Calculated properties

Within ωB97M-V//r2SCAN+rVV10, the reaction O-SiH2(NHtBu)* + H2O + H2O → O-SiH2(OH)* + tBuNH2 + H2O (co-reactant's ligand exchange; following O-H* + SiH2(NHtBu)2 → O-SiH2(NHtBu)* + tBuNH2; the grafted Si is bonded to one O of the surface) on α-cristobalite SiO2(101) with 4.9 single silanols per nm² (1.63 nm² cell) (remark: r2SCAN+rVV10 missed its lab check on barriers; a higher saddle may lie on the way; a lower path may exist) is found to have an activation barrier, largest rise from a minimum to a saddle of 0.92 eV, a transition state energy with respect to the isolated reactants of -0.21 eV and a reverse activation barrier, largest minimum-to-saddle rise of 1.05 eV.